La2NiVO6 (R-3), at 3 GPa; r2SCAN meta-GGA; largest atomic spin magnetic moment: 1.636 Bohr magnetons
Sr2TaNbN2O4 (P4cc), at 5 GPa; HSE06 hybrid DFT; theoretical minimum direct band gap: 2.620 eV